DFT results

Cu4 K1 La1 [P6/mmm, #191] by PBE → formation energy 0.04 eV/atom